First-principles data

wurtzite AlN, ruthenium at the aluminum position, in the q = +1 charge state by DFT-HSE06 (remark: from a small supercell, whose images affect the defect strongly) => Ru-N bond length (3 nearest N atoms) 1.94 Å, stretching force constant between ruthenium and each of its 3 nearest nitrogen atoms 13.1 eV/Å², Ru–N distance (4th nearest N atom) 2.03 Å, spring constant along the line from ruthenium to the 4th closest nitrogen atom 8.9 eV/Å²